Simulation summary

| Crystal | Symmetry | Case | Theory | Remark | Result |
|---|---|---|---|---|---|
| Y2IrNi3 | R-3m | - | r2SCAN meta-GGA | - | electronic density of states near the Fermi level (within about 0.2 eV) 0.892 states/eV per atom |
| MgIrNi2C | P4/mmm | - | SCAN | - | electronic density of states near the Fermi level (within about 0.2 eV) 0.510 states/eV per atom |
| α-VIr | Cmmm | -1.5% uniaxial strain along [100] | revTPSS | doubtful: the average over energy may be far from the value at the Fermi level itself, and can even change the other way | electronic density of states near the Fermi level (within about 0.2 eV) 0.595 states/eV per atom |
| Ta$_{5}$Al | Cmmm | - | r2SCAN meta-GGA | - | electronic density of states near the Fermi level (within about 0.2 eV) 0.931 states/eV per atom; Drude plasma energy ħω_p averaged over directions 4.409 eV; direction-averaged ρλ 10.33 10⁻¹⁶ Ω m² |